Simulation summary

* V_O in a TiN(001)/m-ZrO2(010)/TiN(001) stack, 9.9 angstrom from the electrode's outer atomic plane at interface no. 2, inside monoclinic ZrO2, bonding partners 3 Zr, 9.2×10¹³ per square centimetre: HSE06 (remark: one site in one model; not checked against measurements) scavenging energy to move this site's O into the electrode (negative if favourable) (on an inner site of the electrode's N in its middle plane, which is pushed towards the interface or into it) 7.88 eV
* V_O in a TiN(001)/a-Al2O3/TiN(001) stack, 6.8 angstrom from the electrode's outer atomic plane at interface no. 2, inside non-crystalline Al2O3, bonding partners 3 Al, 8.6×10¹³ per square centimetre: HSE06 (remark: one site in one model; not checked against measurements) scavenging energy to move this site's O into the electrode (negative if favourable), on an inner site of the electrode's N, which is pushed towards the interface or into it 5.85 eV